monoclinic (P21/c) Hf0.5Zr0.5O2 with Sn on 12.5% of the cation sites, stress-free, one quasi-random Hf14Zr14Sn4O64 cell by r2SCAN+rVV10 => effective coordination number of Sn 6.5, mean bond length of Sn 2.113 Å, effective coordination number of Hf 6.7, mean bond length of Hf 2.127 Å, effective coordination number of Zr 6.7, mean bond length of Zr 2.138 Å